First-principles data

AlClI2/Al3Sc(111) with mixed Al/Sc termination; r2SCAN+rVV10//rev-vdW-DF2 (remark: the same calculation in rev-vdW-DF2 missed its lab check on binding energies); harmonic ΔG_ads at 200 °C, 10 Pa: -1.01 eV; harmonic ΔG_ads at 300 °C, 10 Pa: -0.75 eV; harmonic ΔG_ads at 400 °C, 10 Pa: -0.49 eV
SiI3CH3 adsorbate on Cu(111); rev-vdW-DF2 (remark: this method missed its lab check on binding energies); harmonic ΔG_ads at 200 °C, 10 Pa: 0.44 eV; harmonic ΔG_ads at 300 °C, 10 Pa: 0.70 eV; harmonic ΔG_ads at 400 °C, 10 Pa: 0.96 eV